Simulation summary

monoclinic Mo1 Pt2 (C2/m) by vdW-DF-C09 -> mean density of states in a window of roughly ±0.4 eV centred on EF 0.603 states/eV per atom
PdCoO₂ delafossite by r2SCAN -> mean density of states in a window of roughly ±0.4 eV centred on EF 0.174 states/eV per atom
tetragonal Ag1 Au7 Ga2 Sb2 (I4/mmm) by SCAN -> mean density of states in a window of roughly ±0.4 eV centred on EF 0.373 states/eV per atom
tetragonal Fe1 P1 Ta4 (P4/mcc), neutral Fe antisite on the Ta site (Fe(Ta)), periodic cell with 24 atoms by HSE12 -> mean density of states in a window of roughly ±0.4 eV centred on EF 0.420 states/eV per atom, degree of spin polarisation around EF 12.02 %, net spin magnetisation per cell 12.22 Bohr magnetons, largest atomic spin magnetic moment 3.336 Bohr magnetons
monoclinic Hg1 In4 Te3 (P2/c), Bi substitutional on Te (Bi(Te)) (site 2 of 3), substituted fraction x = 1/12 by r2SCAN -> mean density of states in a window of roughly ±0.4 eV centred on EF 0.353 states/eV per atom
VPdS2 (P-6m2), neutral Pd vacancy, 36-atom cell by vdW-DF2 -> mean density of states in a window of roughly ±0.4 eV centred on EF 0.675 states/eV per atom
δ′-dititanium nitride, F substitutional on N (F(N)), substituted fraction x = 1/10 by r2SCAN+SOC -> mean density of states in a window of roughly ±0.4 eV centred on EF 0.516 states/eV per atom
rhombohedral P1 S3 Se4 Y8 (R-3m) by r2SCAN -> mean density of states in a window of roughly ±0.4 eV centred on EF 0.370 states/eV per atom
hP12-WB2 (P63/mmc), Se substituting for B (site 3 of 3), 1 in 32 by LDA -> mean density of states in a window of roughly ±0.4 eV centred on EF 0.274 states/eV per atom
triclinic Bi1 La6 Sb3 Te2 (P-1), neutral La-site vacancy (V(La)) (next to 3 Sb and 3 Te), periodic cell with 36 atoms by r2SCAN+SOC -> mean density of states in a window of roughly ±0.4 eV centred on EF 0.292 states/eV per atom
rhombohedral Cu1 Ga1 Ni1 Sr1 (R3m), Ca substitutional on Sr (Ca(Sr)), substituted fraction x = 1/8 by HSE12 -> mean density of states in a window of roughly ±0.4 eV centred on EF 0.370 states/eV per atom
tetragonal B2 V1 W2 (P4/mbm) by MS0 -> mean density of states in a window of roughly ±0.4 eV centred on EF 0.407 states/eV per atom